Computed values

Within mTASK, ordered MgGeSb0.5AsP0.5 [C2] is found to have a calculated electronic band gap of 1.91 eV.
Within HSEsol, ordered SrNiSn0.5Si1.25Ge0.25 [Cm] is found to have a calculated electronic band gap of 0.00 eV.
A (001) slab of Fe4Al3 (about 10 Å thick ({100} on the underlying cubic axes), with Si for the outermost Al) was studied in PBEsol, where its calculated electronic band gap equals 0.00 eV.
Within HSE06, a 2D form of Ge2Si10H3 is found to have a calculated electronic band gap of 1.28 eV.